formula; method; remark; result
anti-Ruddlesden-Popper Ca4P2O(101)/orthorhombic SrZrO3(010); r²SCAN+rVV10; -; "work of separation 1.68 J/m²; shortest distance across 2.34 Å; interface dipole -0.08 eV"
MAX-phase Ti2GaN(10-10)/orthorhombic Ti3B4(001); r²SCAN+rVV10; -; "work of separation 2.66 J/m²; shortest distance across 2.15 Å; contact potential 0.17 eV"
β-BaCu4S3(010)/InSe(0001) (P-6m2); r²SCAN+rVV10; -; "work of separation 0.35 J/m²; shortest distance across 3.40 Å; interface dipole -1.31 eV"
I4/mmm ZrAl3(001) on R-3m CuAlO2(01-12); r²SCAN+rVV10; this method failed a lab check: work of separation; work of separation 1.67 J/m²